Simulation summary

1. HfO2/SiO2 on a (001)-oriented silicon substrate, Si atom (bonded to 1 H at 1.57 Å and 3 Si at 2.35 to 2.39 Å; bonded to the added H; 1.9 Å into the Si from the Si/SiO2 interface at the channel's upper face) at interstitial H (charge +1; 0.9 Å into the Si from the Si/SiO2 interface at the channel's upper face) in a stack: HSE06 (remark: one small model of the interface) ground-state intrinsic atomic orbital (IAO) charge on the silicon atom 0.12 e
2. (1-100) GaN capped with SiO2, Si atom (bonded to 3 O at 1.62 to 1.66 Å and 1 Si at 2.44 Å; 1.4 Å from the defect's centre; 5.7 Å into the amorphous SiO2 from the interface) at an O vacancy (charge 0; 5.5 Å into the amorphous SiO2 from the interface) in a stack: HSE06 (remark: one small model of the interface) ground-state intrinsic atomic orbital (IAO) charge on the silicon atom 1.40 e
3. SiO2 on Si0.75Ge0.25(001) strained to Si, Si atom (bonded to 3 Si at 2.35 to 2.55 Å and 1 Ge at 2.47 Å; 2.1 Å from the defect's centre; 7.8 Å into the Si0.75Ge0.25 from the interface) at a Si vacancy (charge -2; 8.9 Å into the Si0.75Ge0.25 from the interface) in a stack: HSE06 (remark: one small model of the interface; the alloy is an ordered stand-in) ground-state intrinsic atomic orbital (IAO) charge on the silicon atom -0.06 e
4. SiO2/Si(110), Si atom (bonded to 4 O at 1.59 to 1.63 Å; bonded to the added O; 4.3 Å into the amorphous SiO2 from the interface) at a Si dangling bond (backed by three O) with added OH (charge 0; 4.5 Å into the amorphous SiO2 from the interface) in a stack: HSE06 (remark: one small model of the interface) ground-state intrinsic atomic orbital (IAO) charge on the silicon atom 1.84 e